zirconium tantalum tin telluride (ZrTaSnTe6) in P3m1 by HSE06+D3(BJ) (remark: without LO-TO splitting) → maximum zone-center phonon frequency (no LO-TO splitting) 248 cm^-1
calcium cadmium tin oxide (CaCdSn3O8) in Cm by PBEsol → formation enthalpy -1.86 eV atom⁻¹
Ca4BiTe2Br in I4/mmm, P = 2 GPa by LDA+SOC → calculated lowest direct bandgap 0.602 eV
InBPSb in R3m, -1% strain applied along the [0001] axis by MACE-MPA-0+D3(BJ) (machine-learned potential) → E_strain 0.849 meV per atom, uniaxial stress σ (positive in tension) -1.237 GPa